Simulation summary

With r²SCAN+rVV10, we obtain for vanadium on the Te site (3-fold site) in GeAs2Te4 (R-3m, rhombohedral) (1 in every 16 substituted) (remark: doubtful: the moment doesn't fit the electron count, so bands are partly filled on this k-mesh) a cell spin magnetic moment of 2.519 μ_B and a highest spin magnetic moment among all atomic sites of 2.330 μ_B.
With r²SCAN, we obtain for AlZn5Y6 (Cmmm, orthorhombic) a volume per atom of 23 Å³ per atom.
With GGA-PBEsol, we obtain for InPt2Pd6 (Immm, orthorhombic) a volume per atom of 15 Å³ per atom.
With GGA-PBEsol, we obtain for Ag2Pd5Ta (Fmmm, orthorhombic) a DOS within ~0.4 eV of EF of 0.437 states/eV per atom.
With rev-vdW-DF2, we obtain for a sheet of LaOAt (P4/nmm) (2 layers) an E_vac − E_CBM of 3.1 eV.
With r²SCAN, we obtain for a neutral Mg monovacancy in ScMgS2 (R-3m, rhombohedral) (calculated in a cell of 28 atoms) a DOS within ~0.4 eV of EF of 0.383 states/eV per atom.
Calculations on Al2Sc3YN6 (C2/m, monoclinic) with HSE06 yield a calculated largest spacing between adjacent energy levels near the Fermi level of 1.418 eV and a calculated ε(lowest unoccupied) − ε(highest occupied) of 1.418 eV.
Calculations on Ag3LiCl4 (I-42m, tetragonal) with GGA-PBEsol yield an elastic modulus C13 of 31.64 GPa, an elastic modulus C33 of 34.66 GPa, an elastic modulus C44 of 4.75 GPa, a Hill-averaged Poisson ratio of 0.452, a longitudinal sound speed in the polycrystalline material of 3.025 km/s and a polycrystalline transverse sound velocity of 0.899 km/s.
With mBJ, we obtain for ZnMg3Ge2O8 (R-3m, rhombohedral) a calculated largest spacing between adjacent energy levels near the Fermi level of 4.416 eV and a calculated ε(lowest unoccupied) − ε(highest occupied) of 4.416 eV.
Calculations on O on the N site (site 2 of 2) in B3N2As (R32, rhombohedral) (O doping level: 25%) with r²SCAN+D4+SOC yield a calculated largest spacing between adjacent energy levels near the Fermi level of 1.135 eV and a calculated ε(lowest unoccupied) − ε(highest occupied) of 0.000 eV.
With LDA, we obtain for the (110) PtU2C2 surface (I4/mmm, tetragonal) (4.9 Å thin film) a work function φ of 2.8 eV.
With HSE06, we obtain for W (Pm-3n, cubic) a calculated electronic band gap of 0.0 eV. As measured, it has a band gap of 0 eV (β, a metal, no gap).
Calculations on SrBa3SeTe3 (Amm2, orthorhombic) with r²SCAN yield a mass density of 4.905 g/cm³, a mean nearest-neighbor separation of 3.373 Å, an a-axis lattice constant of 4.869 Å, a b of 13.72 Å, a unit-cell edge length c of 9.747 Å and a mean separation ⟨d⟩ between barium and its 6 closest neighbors of 3.459 Å.
Calculations on Pd on the Au site in AuPt3Hf4 (Pm, monoclinic) (1 in every 4 substituted) with HSE06 yield a DOS within ~0.4 eV of EF of 0.482 states/eV per atom.
Calculations on Ru on the Ga site (site 2 of 2) in Ga4CaO7 (C2/c, monoclinic) (1 in every 16 substituted) with r²SCAN yield a cell spin magnetic moment of 1 μ_B.
Calculations on neutral antisite Nb on the Ta sublattice in Nb5TaC3 (R3, rhombohedral) (36 atoms per supercell, pure elements as reference) with r²SCAN yield a defect formation enthalpy ΔHf of 0.2 eV.
With r²SCAN, we obtain for Sb on the Fe site in L10 FeNi (1 in every 16 substituted) a DOS within ~0.4 eV of EF of 0.602 states/eV per atom, a spin polarization ratio near the Fermi energy of -51.90 %, a cell spin magnetic moment of 53.55 μ_B and a highest spin magnetic moment among all atomic sites of 3.040 μ_B.
Calculations on the (100) Ir2FeW surface (I4/mmm, tetragonal) (7.7 Å thin film) with r²SCAN (remark: doubtful) yield a work function φ of 4.9 eV.
With GGA-PBEsol, we obtain for Mg2Pb4Se5I (P2/m) (close pair) (remark: doubtful: the cells may differ in a second way, such as a distortion that only some of them made, so their differences needn't come from the stated change) a pairwise interaction energy ΔE_int (positive = repulsive) of -0.081 eV.
Calculations on the (100) Cd5Se3Te2 surface (I-4m2, tetragonal) (8.8 Å thin film) with HSE06 yield an E_vac − E_CBM of 3.9 eV.
Calculations on HfTi3CN3 (Pm-3m, cubic) with HSE12s yield a DOS within ~0.4 eV of EF of 0.308 states/eV per atom.
With HISS, we obtain for the (10-10) surface of CaPd2NiGa4 (R-3m) (4.8 Å film) a calculated electronic band gap of 0.0 eV.
With r²SCAN, we obtain for the (100) LaTeSe2O surface (P4/nmm, tetragonal) (6.2 Å thin film) a DOS within ~0.2 eV of EF of 0.462 states/eV per atom.
With r²SCAN, we obtain for In on the Zn site (site 2 of 2) in ZnBeTe2 (Cm, monoclinic) (1 in every 8 substituted) a ΔE_sub of 1.6 eV.